Simulation summary

| Crystal | Space group | System | Method | Remark | ΔE_sub [eV] |
|---|---|---|---|---|---|
| iron bismuth oxide FeBi2O6 | P42/mnm | Ti-on-Bi substitution, 1 of 8 replaced | DFT-PBEsol | doubtful | -5.65 |
| YScCu2O2Se2 | P4mm | Pb-on-Y substitution, 1 of 4 replaced | DFT (r2SCAN) | - | 5.90 |
| V-Cr-Mn compound V3CrMn | C2/c | Re-on-Mn substitution, 1 of 6 replaced | hybrid DFT (HSE06) | - | -1.91 |
| Ta3WIr4 | Pmmm | Ag substituting for Ir (next to 4 Ir and 8 Ta), 1 in 16 | DFT (r2SCAN) | - | 2.06 |
| Ag2Al2STe3 | C2 | P-on-S substitution, 1 of 6 replaced | MACE-MPA-0 (machine-learned potential) | - | 1.16 |
| SnSSe | F-43m | Cl-on-S substitution, 1 of 16 replaced | DFT-PBEsol | doubtful | -0.95 |
| In7P6As | Imm2 | Ge-on-In substitution (site 3 of 4), 1 of 14 replaced | DFT-PBEsol | doubtful | 0.96 |
| tin bismuth selenide SnBiSe | P3m1 | In-on-Bi substitution (next to 3 Bi and 3 Se), 1 of 8 replaced | hybrid DFT (HSE06) | doubtful: it includes the strain energy of another functional's geometry | 0.34 |
| yttrium rhodium gallium germanide Y2Rh3GaGe4 | P-4m2 | In-on-Ga substitution, 1 of 4 replaced | PET-OMat-S (machine-learned potential) | - | 0.41 |
| Mg-Ga compound Mg7Ga4 | P-6m2 | Sn-on-Ga substitution (11-fold site), 1 of 12 replaced | DFT (LDA) | doubtful: the cell isn't fully relaxed | 0.07 |
| hafnium molybdenum platinum silicide Hf2MoPtSi2 | Pmc21 | Sn-on-Si substitution (site 1 of 2), 1 of 8 replaced | DFT-PBEsol | - | 1.60 |
| D022 TiAl3 | I4/mmm | Cu-on-Al substitution (site 1 of 2), 1 of 27 replaced | PET-OMat-S (machine-learned potential) | - | 0.87 |
| CoSO4 | Pnma | P-on-O substitution (3-fold site), 1 of 32 replaced | DFT (r2SCAN) | not the ground state | 4.97 |
| iron aluminum silicide Fe3Al2Si3 | P-1 | Pd-on-Al substitution (13-fold site), 1 of 8 replaced | MACE-MPA-0 (machine-learned potential) | - | 0.89 |
| Sc-Ti-Co compound ScTi2Co3 | P4/mmm | Ir-on-Co substitution (13-fold site), 1 of 12 replaced | DFT-PBEsol | - | -1.08 |
| In2PSb | P1 | Bi substituting for Sb (site 2 of 2), 1 in 9 | DFT-PBEsol | - | 0.31 |
| strontium zinc germanide Sr2Zn5Ge3 | Cmm2 | Li-on-Zn substitution (next to 1 Ge and 4 Zn), 1 of 15 replaced | TM | doubtful: it includes the strain energy of another functional's geometry | 0.28 |
| potassium sulfide KS | P-62m | N-on-S substitution (site 1 of 2), 1 of 18 replaced | DFT-PBEsol | - | 3.28 |
| hafnium silicide Hf2Si | I4/mcm | Pb-on-Si substitution, 1 of 8 replaced | hybrid DFT (HSE06) | - | 2.59 |
| CaMg2Au2 | I4/mmm | In substituting for Mg, 1 in 10 | hybrid DFT (HSE06) | - | 0.15 |
| Al4PAs2Sb | Amm2 | N-on-As substitution, 1 of 12 replaced | DFT (LDA) | - | -0.55 |
| Zr4C2TeSe | P-6m2 | Ti-on-Zr substitution (site 1 of 2), 1 of 16 replaced | DFT-PBEsol | - | 0.61 |
| BaCuSi2P3 | P21/m | Pb substituting for Si, 1 in 8 | PET-OMAD-S (machine-learned potential) | - | 1.72 |
| TaNbMoRh | F-43m | Ag substituting for Rh, 1 in 8 | PET-OMat-S (machine-learned potential) | - | 1.93 |